DFT results

At the r2SCAN+rVV10 level, In-doped antipolar orthorhombic Pbca HfO2 with 6.25% In on the cation sites and 1.56% charge-compensating O vacancies on the O sites (epitaxially strained to the (111) plane of the polar phase at 0% biaxial strain, in its own lowest-energy orientation, single Hf30In2O63 SQS) shows an effective coordination number around In of 6.4, a mean bond length around In of 2.183 Å, an effective coordination number around Hf of 6.7, a mean bond length around Hf of 2.130 Å, an effective coordination number around O of 3.4 and a mean bond length around O of 2.132 Å.